Calculated properties

1. H2O/Ru(10-15) precovered with dmpd at a density of 1.2 nm⁻², 1.69 nm² cell, dmpd: 2,4-dimethylpentadienyl: optB88-vdW//rev-vdW-DF2 (remark: the same calculation in rev-vdW-DF2 missed its lab check on clean surfaces; the clean surface's cell may differ in width) ΔE_ads relative to the clean surface (positive = weaker adsorption) 0.02 eV
2. oxygen adatom on oxygen-precovered molybdenum (321) (7.8 × 10¹⁴ preadsorbed atoms/cm²), surface cell area 1.67 nm²: rev-vdW-DF2 (remark: this method missed its lab check on clean surfaces; the layer rearranges into a higher form than its reference, and a lower one may exist; the clean surface's cell may differ in width) ΔE_ads relative to the clean surface (positive = weaker adsorption) 0.35 eV